Computed values

- orthorhombic As1 B3 P1 Sb1 (space group Imm2): PET-MAD-S 1.6 (machine-learned potential) Debye temperature from elastic wave velocities 643.1 K
- beta-cristobalite SiO$_{2}$ (space group I-42d): MS-B86bl calculated band-gap energy 6.42 eV; vs measured: SiO2 (amorphous, fused silica): band gap = 8.9 eV